First-principles data

## 4H-SiC, iodine at the carbon position (IC), 4H host, defect with net charge +3 on the hexagonal carbon lattice site
r2SCAN + T-matrix results
remark: not checked against measurements; the defect's scattering is probably a little low; a weak resonance can come from the cell's size
phonon frequency at the scattering resonance: 4.0 THz